Simulation summary

According to r2SCAN with a full core hole, an O atom (neighbours Zn at 1.86 Å (which has 3 O), Ga at 1.87 Å (4 O), Ga at 1.91 Å (4 O); 2.46 Å from the defect) at an O vacancy (charge 0; the missing O was bonded to 2 Ga and 2 Zn; nearest metals Ga at 1.4 Å, Zn at 1.6 Å, Zn at 2.3 Å, Ga at 2.4 Å and Zn at 3.5 Å) in a-InGaZnO₄ (spectral broadening 1 eV, measured ZnO peak used as the energy calibration standard) (remark: not checked against measurements; a learned potential made the glass) has an O K-edge absorption intensity at the top of peak 1 of 4 (as a cross section) of 1.24 Mb, an O K-edge XAS intensity at the top of peak 2 of 4 (as a cross section) of 1.09 Mb, an absolute height of the 3rd of 4 oxygen K-edge absorption peaks of 0.63 Mb and a cross section at the 4th of 4 maxima in the O K-edge XANES of 0.45 Mb.